LaPt5 (P6/mmm), +1.6% [1-100] uniaxial strain
functional: optB88-vdW
remark: doubtful
DOS within ~0.2 eV of EF: 0.767 states/eV per atom

HfZrN2 (R-3m), -1.5% biaxial strain in the (0001) plane
functional: DFT (r2SCAN)
DOS within ~0.2 eV of EF: 0.288 states/eV per atom
Fermi-surface average of vF: 8.606 10⁵ m/s

LaGa2 (P6/mmm)
functional: DFT-PBEsol
DOS within ~0.2 eV of EF: 0.577 states/eV per atom
Fermi-surface average of vF: 4.517 10⁵ m/s

Zr3Cu (Pm-3m)
functional: DFT (r2SCAN)
DOS within ~0.2 eV of EF: 1.225 states/eV per atom
Fermi-surface average of vF: 2.801 10⁵ m/s